Simulation summary

formula	space group	case	method	density of states within about 0.4 eV of the Fermi level [states/eV per atom]	spin polarisation near the Fermi level [%]	net spin moment of the cell [μB]	largest spin moment on one atom [μB]
AlCo2	P-3m1	neutral vacancy on the Co sublattice (next to 8 Co), 36-atom simulation cell	LDA	1.062	-45.57	16.82	1.570